DFT results

1. orthorhombic NdPtAl in Pnma, No. 62: r2SCAN meta-GGA mass per unit volume 9.71 g/cm³, energy above the lowest-energy combination of other phases -40 meV/atom, DOS(EF) 0.58 per eV per atom
2. tetragonal K2AuI in I41/amd, No. 141: r2SCAN+rVV10 mass per unit volume 4.22 g/cm³, energy above the lowest-energy combination of other phases 79 meV/atom, energy of cohesion 2.68 eV atom⁻¹
3. monoclinic CuNb2Te4 in P21/m, No. 11: r2SCAN+rVV10 mass per unit volume 7.40 g/cm³, energy above the lowest-energy combination of other phases 16 meV/atom, energy of cohesion 4.41 eV atom⁻¹, DOS(EF) 0.42 per eV per atom
4. cubic ZrAl3: r2SCAN meta-GGA mass per unit volume 4.19 g/cm³, energy of cohesion 4.62 eV atom⁻¹, DOS(EF) 0.41 per eV per atom [measured: ZrAl3 (tetragonal, I4/mmm): density = 4.1 g/cm³]
5. rhombohedral ordered SrSe0.5S0.5 in R-3m, No. 166: r2SCAN+rVV10 mass per unit volume 4.13 g/cm³, energy above the lowest-energy combination of other phases 6 meV/atom, energy of cohesion 4.85 eV atom⁻¹
6. Cu2InSe2S in Cc: HSE06 hybrid DFT mass per unit volume 5.40 g/cm³, energy above the lowest-energy combination of other phases 58 meV/atom
7. tetragonal PbCu2MgSe4 in I-4, No. 82: r2SCAN meta-GGA mass per unit volume 5.64 g/cm³, energy above the lowest-energy combination of other phases 87 meV/atom, energy of cohesion 3.36 eV atom⁻¹, DOS(EF) 0.21 per eV per atom
8. trigonal ordered In0.5Al0.5N in P3m1, No. 156: r2SCAN+rVV10 mass per unit volume 5.49 g/cm³, energy above the lowest-energy combination of other phases 125 meV/atom, energy of cohesion 4.78 eV atom⁻¹
9. monoclinic Sc5TeSe5 in C2/m, No. 12: r2SCAN meta-GGA mass per unit volume 4.92 g/cm³, energy above the lowest-energy combination of other phases 70 meV/atom, energy of cohesion 4.97 eV atom⁻¹, DOS(EF) 0.46 per eV per atom
10. monoclinic Mg8Hg8Zn16CSe32 in Cm, No. 8, nonmagnetic calculation: r2SCAN+rVV10 mass per unit volume 5.63 g/cm³, energy of cohesion 2.90 eV atom⁻¹
11. PbCuO2Cl in Cmcm: r2SCAN+rVV10 mass per unit volume 6.47 g/cm³, energy above the lowest-energy combination of other phases 34 meV/atom, energy of cohesion 3.91 eV atom⁻¹
12. orthorhombic LiVN2 in Pna21, No. 33: r2SCAN meta-GGA mass per unit volume 3.19 g/cm³, energy above the lowest-energy combination of other phases -1 meV/atom, energy of cohesion 4.97 eV atom⁻¹
13. KAg2PrI6 in C2: r2SCAN+rVV10 mass per unit volume 4.81 g/cm³, energy above the lowest-energy combination of other phases 62 meV/atom
14. rhombohedral Fe3Ga2 in R-3m, No. 166: r2SCAN meta-GGA mass per unit volume 7.45 g/cm³, energy above the lowest-energy combination of other phases 63 meV/atom, energy of cohesion 3.99 eV atom⁻¹, DOS(EF) 0.47 per eV per atom
15. monoclinic CsZr2Cl9 in P2/c, No. 13: r2SCAN+rVV10 mass per unit volume 3.07 g/cm³, energy above the lowest-energy combination of other phases -2 meV/atom, energy of cohesion 4.30 eV atom⁻¹
16. tetragonal NiPt2Zn in P4/mmm, No. 123: r2SCAN meta-GGA mass per unit volume 15.66 g/cm³, energy above the lowest-energy combination of other phases 18 meV/atom, energy of cohesion 4.74 eV atom⁻¹, DOS(EF) 0.54 per eV per atom